First-principles data

TiPt₆Sb (titanium platinum antimonide) [R3̄m], nonmagnetic calculation by r2SCAN → density 17.50 g/cm³, cohesive energy 5.68 eV/atom, states at Fermi level 0.594 per eV per atom
Ti₄In₂C₃ (titanium indium carbide) [P3̄m1] by r2SCAN → density 6.12 g/cm³, energy above competing phases 39 meV/atom, cohesive energy 5.92 eV/atom, states at Fermi level 0.40 per eV per atom
KNaNi₂Rh₂AlSi₃ [P4mm] by r²SCAN+rVV10 → density 4.77 g/cm³, energy above competing phases 134 meV/atom, cohesive energy 4.64 eV/atom, states at Fermi level 0.43 per eV per atom
NiZrTe₂ (nickel zirconium telluride) [P3m1] by r2SCAN → density 6.24 g/cm³, cohesive energy 4.60 eV/atom
SbBO₃ [P2₁/c] by r2SCAN → density 3.91 g/cm³, energy above competing phases 45 meV/atom, cohesive energy 5.40 eV/atom
Ba₃Au₃C₁₆ (barium gold carbide) [Pmm2] by r²SCAN+rVV10 → density 6.17 g/cm³, energy above competing phases 31 meV/atom, cohesive energy 6.64 eV/atom, states at Fermi level 0.25 per eV per atom
Th2Cr2C3 [C2/m] by PBEsol → density 10.16 g/cm³, states at Fermi level 0.69 per eV per atom
ThCo2Be3Al6 [P6/mmm] by r2SCAN → density 5.09 g/cm³, energy above competing phases 112 meV/atom, cohesive energy 4.32 eV/atom, states at Fermi level 0.31 per eV per atom
Hf₁₂Ta₅WSi₁₂ (hafnium tantalum tungsten silicide) [P4/m], nonmagnetic calculation by r2SCAN → density 11.62 g/cm³, cohesive energy 6.83 eV/atom, states at Fermi level 0.301 per eV per atom
MoReOsC (molybdenum rhenium osmium carbide) [P3m1] by r2SCAN → density 16.22 g/cm³, cohesive energy 7.29 eV/atom, states at Fermi level 0.457 per eV per atom
Sr15LaBiCr15O64 [P-4] by r2SCAN → density 4.29 g/cm³, energy above competing phases 32 meV/atom, cohesive energy 5.26 eV/atom
Mg₃₁SnO₃₂ (magnesium tin oxide) [Pm3̄m] by r2SCAN → density 3.77 g/cm³, energy above competing phases 65 meV/atom, cohesive energy 5.17 eV/atom